r²SCAN+rVV10 predicts that Hg5Tl2Te8 in I-4m2 has a density of 7.64 g/cm³, an energy above competing phases of 32 meV/atom, a cohesive energy of 2.05 eV/atom and a states at Fermi level of 0.01 per eV per atom.
r2SCAN gives BeNi11Ge4 in I4/mmm a density of 8.99 g/cm³, an energy above competing phases of 36 meV/atom, a cohesive energy of 4.63 eV/atom and a states at Fermi level of 0.40 per eV per atom.
r2SCAN predicts that SnBaF6 in R-3 has a density of 5.26 g/cm³, an energy above competing phases of -105 meV/atom and a cohesive energy of 4.69 eV/atom.
r2SCAN predicts that Re4MoB3 in Cmcm has a density of 16.07 g/cm³, an energy above competing phases of 82 meV/atom, a cohesive energy of 7.05 eV/atom and a states at Fermi level of 0.48 per eV per atom.
PBEsol predicts that Sn4AsSe3 in R-3m has a density of 6.42 g/cm³, an energy above competing phases of 26 meV/atom and a states at Fermi level of 0.41 per eV per atom.
r2SCAN gives TcTaSi in P-62m a density of 11.62 g/cm³, an energy above competing phases of -59 meV/atom, a cohesive energy of 6.95 eV/atom and a states at Fermi level of 0.68 per eV per atom.
r²SCAN+rVV10 gives RuSiSe in Pmn2_1 a density of 7.04 g/cm³, an energy above competing phases of 163 meV/atom and a cohesive energy of 5.17 eV/atom.
r²SCAN+U gives CuSiBO4 in I-4 a density of 3.93 g/cm³ and an energy above competing phases of 82 meV/atom.
r2SCAN gives GaGe in R-3m (spin-unpolarized) a density of 5.09 g/cm³, a cohesive energy of 3.20 eV/atom and a states at Fermi level of 0.402 per eV per atom.
r2SCAN gives In2AgNaSe2S2 in R-3m a density of 5.51 g/cm³, an energy above competing phases of 65 meV/atom and a cohesive energy of 3.22 eV/atom.
r²SCAN+rVV10 predicts that GeAs in R3m has a density of 5.08 g/cm³, an energy above competing phases of 20 meV/atom and a cohesive energy of 3.60 eV/atom. Experiment gives GeAs (tetragonal high-pressure phase (distorted NaCl), quenched, I4mm) a density of 6.1 g/cm³ (X-ray density).
r2SCAN gives PtGeS in P2_13 a density of 9.66 g/cm³ and an energy above competing phases of 18 meV/atom.
PBEsol predicts that HfZnN2 in Pmc2_1 has a density of 8.58 g/cm³ and an energy above competing phases of 70 meV/atom.
r2SCAN gives Ta5TmB12 in P6/mmm a density of 11.83 g/cm³ and a states at Fermi level of 0.267 per eV per atom.
r2SCAN predicts that GaSc4Ge3O4 in P3m1 has a density of 4.82 g/cm³, an energy above competing phases of 164 meV/atom, a cohesive energy of 5.68 eV/atom and a states at Fermi level of 0.14 per eV per atom.
r2SCAN gives AlNb3C2 in P6_3/mmc a density of 6.79 g/cm³, an energy above competing phases of 0 meV/atom, a cohesive energy of 6.99 eV/atom and a states at Fermi level of 0.24 per eV per atom.
r²SCAN+U predicts that RhFeLi2O4 in P2/m has a density of 5.33 g/cm³ and an energy above competing phases of 4 meV/atom.
r2SCAN gives Mg2Mn3O8 in C2/m a density of 4.34 g/cm³, an energy above competing phases of -3 meV/atom and a cohesive energy of 5.11 eV/atom.
r2SCAN predicts that GaNaRb4P2 in Ibam has a density of 2.42 g/cm³ and a cohesive energy of 2.10 eV/atom.
r2SCAN predicts that BeNiSi in Pnma has a density of 5.24 g/cm³, a cohesive energy of 4.66 eV/atom and a states at Fermi level of 0.137 per eV per atom.
r2SCAN predicts that CdGeN2 in Pna21 has a density of 6.74 g/cm³ and a cohesive energy of 3.74 eV/atom.
r2SCAN gives Pb4HgPd3Na in P6/mmm a density of 10.13 g/cm³, an energy above competing phases of 85 meV/atom, a cohesive energy of 2.99 eV/atom and a states at Fermi level of 0.73 per eV per atom.
r²SCAN+rVV10 gives ZrRb2As2 in Ibam a density of 3.76 g/cm³, an energy above competing phases of 9 meV/atom and a cohesive energy of 3.59 eV/atom.
r2SCAN gives La4Ni3O10 in I4/mmm a density of 7.23 g/cm³, an energy above competing phases of 10 meV/atom, a cohesive energy of 6.10 eV/atom and a states at Fermi level of 0.09 per eV per atom. In experiments on La4Ni3O10 (Fmmm), the density is 7.16 g/cm³ (powder, 298 K, from literature cell parameters, X-ray density).